DFT results

| formula | symmetry | system | method | remark | result |
|---|---|---|---|---|---|
| cluster of 2 Ni atoms on a MoSe2 monolayer | - | lowest-energy isomer identified, without surface reaction | rev-vdW-DF2 | the same calculation in r2SCAN+rVV10 missed its lab check; rests on an intact structure that is metastable against reacting with the surface; the program warned about an electronic state | binding energy per atom relative to free atoms (positive = bound) 2.95 eV |
| cubic SrTiO3 | Pm-3m | Ru on Ti's site | G₀W₀@r2SCAN + r2SCAN relaxation energies | not converged with the cell's size; less sure for a partly filled d or f shell; a charge may not be stable; the host's gap is unsure; a doubtful quasiparticle; not checked against measurements | (+4/+3) charge transition level above the VBM 0.48 eV |
| Mo(NH3)Cl4* decomposition to Mo(NH3)Cl3* + Cl* over Mo/N-terminated β-Mo2N(001) | - | - | harmonic transition-state theory on r2SCAN+rVV10//rev-vdW-DF2 | the same calculation in rev-vdW-DF2 missed its lab check on barriers; may include the slab's own magnetism | log10 k_fwd (s⁻¹) at 200 °C 6.1; log10 k_fwd (s⁻¹) at 300 °C 7.3; log10 k_fwd (s⁻¹) at 400 °C 8.1 |
| rutile GeO2 | - | H(i) center, charge +1, atom: Ge with 6 O at 1.83 to 2.01 Å, 2.4 Å from the defect | DFT (r2SCAN) | - | Ge Bader charge q (ground state) 2.58 e; Bader charge difference Δq of Ge (defective minus pristine crystal) 0.00 e |
| gaseous FeCl(CO)2 | - | name: dicarbonylchloroiron | r2SCAN-D4//ωB97X-D3(BJ) | not checked against measurements | negative-ion vertical detachment energy 2.85 eV |
| Ir(111) (clean surface) | - | Cl atom (bonded to Si, and to Ir of the surface; Cl-Si 2.43 Å, Cl-surface Ir 2.42 Å; one of 2 alike) of intact adsorbed SiHCl3, adsorbed at a surface density of 0.98 × 10¹⁴ per cm² | r2SCAN on r2SCAN+rVV10 geometries | partly dissociated, with a bond stretched by over 18%; at best metastable, as a reacted form is lower | ground-state QTAIM charge of Cl -0.53 e; net Bader charge of the core-ionized chlorine atom, core-hole charge included -0.02 e; Bader electrons gained by the adsorbate upon core-hole creation (overestimates the charge transfer) 0.68 |
| the aqueous cleavage of the Ge-Ge bond of GeH(GeH3)(SiH3)-GeH3 (a cluster model of SiGe) by HF2⁻ | - | 3 further explicit waters, etchant at 1 mol/L, direct path with no adduct | ωB97M-V/SMD//B3LYP-D4 | this method missed its lab check | reactant-complex free energy at 25 °C, referenced to the free reactants 30.3 kJ mol⁻¹; Gibbs energy of the transition state relative to the separated reactants (Ge-F forms, Ge-Ge breaks and H transfer, 25 °C) 148.6 kJ/mol; ΔGPC relative to isolated reactants (T = 25 °C) 40.2 kJ mol⁻¹ |
| corundum (Al2O3) | - | C(O) center, 1×10²⁰ defects per cm³ in the -1 charge state, 1 unpaired spin each, without phonon-carrier scattering, isotropic average | PBEsol (partly with r2SCAN force constants) + T-matrix and Boltzmann transport | the same calculation in r2SCAN missed its lab check on dopants that give free carriers; leaves out scattering by the defect's spin or reorientation | κ_lat at 300 K with the defects modeled as pure mass disorder 36.3 W m⁻¹ K⁻¹ |
| low-density amorphous structure of InGaZnO4 at 5.53 grams per cubic centimetre | - | O atom (bonded to 2 Ga and 1 Zn; 1.85 Å from the defect) at interstitial H (charge +1; as a hydroxyl; nearest metals In at 2.5 Å, Zn at 2.6 Å, In at 2.6 Å, Zn at 2.7 Å and Ga at 2.9 Å) | DFT (r2SCAN) | such values missed their lab check; a learned potential made the glass; includes a lasting rearrangement of the glass | electric quadrupole coupling constant C_Q of the O-17 nucleus 4.77 MHz; ηQ 0.36 |
| beta-Si3N4 | #176 | Nb(Si) center, total spin moment of 0 μB in the -3 charge state and 1 μB in the -4 charge state, with a metastable structure in the -3 charge state | HISS + one-dimensional multiphonon theory with HSE06 coupling | one charge is never the lowest (negative U); an unsure charge correction; the repulsion is overstated; such values missed their lab check badly, and real capture can be far faster | σn (direct multiphonon, 300 K, q = -3) 1.7e-23 cm² |
| gas-phase reaction BHBr2 → BBr + HBr | - | - | rev-vdW-DF2//ωB97M-V | the same calculation in ωB97M-V missed its lab check on main-group barriers; the saddle lies below the separated products | activation enthalpy at 298 K (one step) 297.3 kJ mol⁻¹ |
| cubic NiAl | #221 | vacancy-mediated platinum diffusion, Ni sublattice, paired with V_Ni, rich limits at the elemental references or the onset of spontaneous vacancy formation, other compounds not considered | RPBE on r2SCAN geometries | the same calculation in r2SCAN missed its lab check; diffusion in real samples may be far faster | Q with thermal equilibrium vacancies (Ni-rich limit) 3.57 eV; Q with thermal equilibrium vacancies (Al-rich limit) 2.53 eV |